DFT results

| Crystal | Symmetry | Method | Mean electron mass [electron masses] |
|---|---|---|---|
| TiSnS4 | I-4 | DFT-r2SCAN | 0.68 |
| Sr2Pb2Ge2Sb3As | Cm | DFT-r2SCAN | 0.15 |